DFT results

formula, space group, system, functional, remark, formation energy [eV/atom]
MnCoZn2, P4/mmm, -, HSE06, doubtful: it includes the strain energy of another functional's geometry, -0.06
Au8CuAgIn2, Pmma, "superlattice, 2/2 stacking", PBEsol, -, -0.07
Hf2TaNbSi2, Pma2, "superlattice, 1/1 stacking", LDA, doubtful: it includes the strain energy of another functional's geometry, -0.69
CrFeIr6, P4/mmm, "superlattice, 1/1 stacking", optPBE-vdW, -, -0.14
Ni2Ga2Al, P-3m1, -, LDA, doubtful: it includes the strain energy of another functional's geometry, -0.54
LaCuAuGaGe, P-4m2, "superlattice, 2/2 stacking", r2SCAN, -, -0.62
Sc3BiSbTe, P2/m, "superlattice, 1/1 stacking", HSE06, -, -1.11
In2SeSH2, Pm, 2 + 2 superlattice, PET-OMAD-S+D3(BJ) (machine-learned potential), doubtful: it relaxed to a cell whose proportions differ from the given one's by over 8%, -0.31